Calculated properties

compound & symmetry & case & theory & remark & result \\
\hline
adsorption of XeF$_2$ on fluorinated anatase TiO$_2$(101) bearing 5.2 terminal and 5.2 bridging F per nm² & - & molecularly adsorbed at 0.86 per nm² & r2SCAN+rVV10 & - & net QTAIM charge of the adsorbate 0.01 e; vacuum level shift ΔE$_{vac}$ due to adsorption -0.09 eV \\
CH$_3$F(ads) → CH$_3$(ads) + F(ads) on Al-terminated NiAl(100) & - & - & RPBE//rev-vdW-DF2 & not checked against measurements & ΔE$_{rxn}$ (species adsorbed separately) -3.06 eV \\
titanium aluminum nitride Ti$_2$AlN & P6$_3$/mmc & Re diffusion by exchange with a vacancy, substituting for Al, as a complex with a vacant Al site & PBEsol on r2SCAN geometries & the same calculation in r2SCAN missed its lab check & activation energy of diffusion at a fixed vacancy concentration 1.07 eV \\
monoclinic HfO$_2$ (P21/c) alloyed with Mg and Nb at 3.12% and 6.25% of the metal sites, respectively & - & σ = 0, single SQS configuration, Hf$_{29}$Nb$_2$MgO$_{64}$ & hybrid DFT (HSE06) & not checked against measurements & calculated bandgap energy (counting any defect levels) 4.57 eV \\
amorphous In-Ga-O with In:Ga = 1:5 & - & O atom (bonded to 3 Ga; 3.05 Å from the defect) at an O vacancy holding one H (charge +1; as H on metal; the missing O was bonded to 4 Ga; nearest metals Ga at 1.9 Å, Ga at 2.2 Å, Ga at 2.3 Å, Ga at 2.5 Å and Ga at 3.3 Å) & DFT (r2SCAN) & not checked against measurements; a learned potential made the glass; without the cell's charged background, about 0.2 eV higher per unit of positive charge; with the core hole its sign may differ & initial-state O 1s binding energy relative to the average for oxygen in the defect-free film -0.12 eV; O 1s BE shift (initial state only, same atom, defective minus pristine) -0.06 eV \\
amorphous phase of In-Ga-Zn-O with 2:3:1 cation stoichiometry & - & O atom (bonded to 2 In and 1 Ga; 3.19 Å from the defect) at an O vacancy with one H 3.4 Å away (charge -1; as H on metal; the missing O was bonded to 2 In, 1 Ga and 1 Zn; the metals nearest to the vacant site are In at 1.5 Å, In at 1.8 Å, In at 2.6 Å, In at 2.8 Å and Ga at 3.4 Å) & HSE06 on r2SCAN geometries & such values missed their lab check; a learned potential made the glass; metals trap two of the electrons, and in HSE06 such forms are almost never as stable as charge +1 & NQCC C_Q for ¹⁷O 6.11 MHz \\
GaN(0001) with every outermost Ga singly capped (NH$_2$:NH$_3$ = 3:1) & - & etch step *Ga + *NH2 + HF(g) + H2O(g) → *Ga-F + H2O(g) + NH3(g) (HF turning NH2 into NH3, with H2O as the proton's relay), 1.05 nm² slab cell & ωB97M-V//r2SCAN+rVV10 & not checked against measurements; the polar slab has an unscreened field & E$_{TS}$ − E$_{intermediate}$ 1.40 eV; E$_{TS}$ relative to the separated reactants 0.18 eV; barrier for the reverse step, starting from an intermediate 0.83 eV \\
PtF$_6$ + Al(CH$_3$)$_2$Cl → PtClF$_5$ + Al(CH$_3$)$_2$F (gas-phase ligand exchange) & - & - & ωB97M-V//ωB97X-D3(BJ) & not checked against measurements; strong spin-orbit coupling is left out & enthalpy of reaction at 298 K -102.1 kJ mol⁻¹; reaction Gibbs energy Δ$_r$G at 100 °C and 1 bar -109.5 kJ mol⁻¹; reaction Gibbs energy Δ$_r$G at 200 °C and 1 bar -111.5 kJ mol⁻¹; reaction Gibbs energy Δ$_r$G at 300 °C and 1 bar -113.5 kJ mol⁻¹; reaction Gibbs energy Δ$_r$G at 400 °C and 1 bar -115.5 kJ mol⁻¹ \\
Al,W-codoped polar orthorhombic HfO$_2$ (Pca2₁) with 6.25% Al and 3.12% W on the cation sites & - & at zero stress, single quasirandom Hf$_{29}$Al$_2$WO$_{64}$ supercell without domain walls, tensor axes: 1 long axis, 3 along P (P = 0 in fluorite) & DFT (r2SCAN) & not checked against measurements & stress-form piezoelectric constant (e33) -2.15 C m⁻²; stress-form piezoelectric constant (e31) -3.82 C m⁻²; stress-form piezoelectric constant (e32) -2.25 C m⁻²; stress-form piezoelectric constant (e15) -0.68 C m⁻²; stress-form piezoelectric constant (e24) 0.59 C m⁻² \\
Hf(MeCp) adsorbed on Hf/N-terminated HfN(100) & - & - & RPBE//rev-vdW-DF2 & the same calculation in rev-vdW-DF2 missed its lab check & formation energy E$_f$ with respect to solid hafnium and gaseous CH$_4$ and H$_2$ 7.04 eV \\
amorphous phase of In-Ga-Zn-O with 1:4:1 cation stoichiometry & - & O atom (neighbours Ga at 1.89 Å (which has 4 O), Ga at 1.90 Å (5 O), In at 2.18 Å (6 O)), no defects, quench #1, broadening = 1 eV, energy calibrated to expt. ZnO peak & r2SCAN with a full core hole & such values missed their lab check; a learned potential made the glass & leading-edge position of the O K-edge XAS at σ$_{abs}$ = 0.25 Mb 532.88 eV; centroid energy of the O K-edge absorption spectrum between 528 and 548 eV 538.55 eV; 1st peak energy in O K-XANES (of 2 peaks) 534.7 eV; O K-edge absorption peak energy (2nd of 2 peaks) 539.1 eV \\
boron arsenide & F$\bar{4}$3m & uniaxial tension along [100] superimposed on a constant hydrostatic tensile stress of 2 GPa, other stress components relaxed, stress and strain relative to the hydrostatic state & DFT (r2SCAN) & on a k-mesh that may miss the band edges & calculated energy gap E$_g$ at tensile strain ε = 0% 1.38 eV; calculated energy gap E$_g$ at tensile strain ε = 1% 1.30 eV; calculated energy gap E$_g$ at tensile strain ε = 2.5% 1.18 eV; calculated energy gap E$_g$ at tensile strain ε = 5% 0.99 eV; calculated energy gap E$_g$ at tensile strain ε = 7.5% 0.82 eV; calculated energy gap E$_g$ at tensile strain ε = 10% 0.66 eV \\
gaseous YCl2(NEtMe) & - & name: dichloro(ethylmethylamido)yttrium & G0W0@ωB97X-D3(BJ)//ωB97X-D3(BJ) & not checked against measurements & E$_B$ of occupied level 1 (numbered from the HOMO, degenerate levels grouped) 8.7 eV; E$_B$ of occupied level 2 (numbered from the HOMO, degenerate levels grouped) 10.9 eV; E$_B$ of occupied level 3 (numbered from the HOMO, degenerate levels grouped) 11.2 eV; E$_B$ of occupied level 4 (numbered from the HOMO, degenerate levels grouped) 11.4 eV; E$_B$ of occupied level 5 (numbered from the HOMO, degenerate levels grouped) 11.7 eV; E$_B$ of occupied level 6 (numbered from the HOMO, degenerate levels grouped) 12.2 eV \\
ordered Hf$_{0.5}$Zr$_{0.5}$O$_2$ & Pc & Al–F complex (Al$_\text{Zr}$–F$_\text{O}$), polar orthorhombic phase, Hf and Zr in alternate (001) planes, charge -1, spin 1/2, on the O site with 1 Hf and 2 Zr at a mean 2.11 Å, about C1 symmetry, nucleus: Zr with 6 O at 2.08 to 2.44 Å and 1 F at 2.47 Å, with the most spin & hybrid DFT (HSE06) & not checked against measurements & C$_Q$(⁹¹Zr) -28.7 MHz; quadrupole asymmetry parameter 0.87 \\
pristine RuO$_2$(110) & - & ordered monolayer of the alcohol C4H10O (R-OH → RO* + H*, R = butyl, H* on a surface anion) & rev-vdW-DF2 & this kind of calculation missed its lab check; r2SCAN+rVV10's magnetism here may be an artefact; at one density or more, protons moved, so the layer isn't quite the equation's product; at one density or more, without spin, though the layer may be magnetic & most favourable monolayer density in terms of energy per molecule (of 2.55, 3.4 and 5.1) 2.55 molecules/nm² \\
4H-SiC & P63mc & Ti on Si's site next to interstitial H, 4H polytype, charge -1, on the Si site with 4 C at 1.88 to 1.89 Å & DFT (r2SCAN) & such values missed their lab check; the frozen core may make Si's shifts 10 to 20% too large & initial-state Si 2p core-level binding-energy shift relative to the perfect crystal, averaged over 3 atoms 2.3 Å from the defect center -0.40 eV; initial-state Si 2p core-level binding-energy shift relative to the perfect crystal, averaged over 3 atoms 3.2 Å from the defect center -0.37 eV \\
cubic indium phosphide & F$\bar{4}$3m & Nb-for-In substitution (Nb$_\text{In}$), N↑ − N↓ equivalent to 1 μB at q = +1 and 2 μB at q = 0 & DD-r2SCAN & - & mass-weighted atomic displacement between the relaxed +1 and 0 charge states 1.38 amu^½ Å; largest shift in atomic position between the relaxed +1 and 0 charge states 0.05 Å \\
formation of SiI$_2$N(C(CH$_3$)(NCH(CH$_3$)$_2$))(CH(CH$_3$)$_2$)* and I* from SiI$_3$N(C(CH$_3$)(NCH(CH$_3$)$_2$))(CH(CH$_3$)$_2$)* on the CoSi$_2$(110) surface terminated by Co and Si atoms & - & - & RPBE//rev-vdW-DF2 & not checked against measurements; a lower, chelated state may have been missed & ΔE$_{rxn}$ (species adsorbed separately) -1.18 eV \\
the reaction SiH3CH3* → SiH2CH3* + H* on Si-terminated IrSi(011) (axes b < a < c) precovered with 4.4 PF3 per nm² & - & 1.57 nm² cell & RPBE//rev-vdW-DF2 & the clean surface's value is doubtful & E$_{TS}$(covered) − E$_{TS}$(clean), both relative to the gas phase 0.74 eV \\
intermetallic ZrAl & Cmcm & antisite disorder, LRO parameter 0.00, ordered = 1, random = 0 & r2SCAN on PBEsol geometries & the lattice partly rebuilt itself on relaxing; a cell changed shape, which a film might not allow & density of states at the Fermi level 0.67 states/(eV atom); energy per atom relative to the perfect crystal 0.223 eV/atom \\
clean Ru(0001) & - & ordered monolayer of C6H6O (R-OH → RO* + ½ H2, R = phenyl), 3.17 molecules per square nanometre, with 1 in the computational cell & r2SCAN+rVV10 on rev-vdW-DF2 geometries & not checked against measurements & work function of the surface without the monolayer 5.17 eV \\
bare Pt(111) & - & ordered monolayer of the phosphonic acid C18H39O3P (R-PO(OH)2 → RPO3H* + ½ H2, R = octadecyl) & BEEF-vdW on rev-vdW-DF2 geometries & this kind of calculation missed its lab check; at one density or more, includes a rearrangement of the surface & most favourable monolayer density in terms of energy per molecule (of 3.75, 4.28 and 5) 3.75 molecules/nm² \\
a shorted capacitor of wurtzite AlN (0001) between Nb(111) electrodes & - & 8 cation planes thick, bcc Nb strained to fit the film, abrupt single-domain model & LDA on r2SCAN+rVV10 geometries & not checked against measurements; an electrode reconstructed & out-of-plane internal field E$_{int}$ in the film (positive if parallel to the polarization) 0.9 MV/cm \\
Ga$_2$O$_3$ (amorphous) & - & O atom (of a hydroxyl; neighbours Ga at 1.96 Å (which has 5 O), Ga at 2.05 Å (6 O), Ga at 2.14 Å (5 O); H at 0.992 Å; 0.99 Å from the defect) at interstitial H (charge +1; as a hydroxyl; nearest metals Ga at 2.4 Å, Ga at 2.4 Å, Ga at 2.5 Å, Ga at 2.5 Å and Ga at 2.6 Å) & r2SCAN with a full core hole & such values missed their lab check; a learned potential made the glass & O K-edge absorption onset shift relative to the same atom without the defect 1.86 eV; E$_{centroid}$(with defect) − E$_{centroid}$(without defect) for the same atom's O K-edge absorption 0.66 eV \\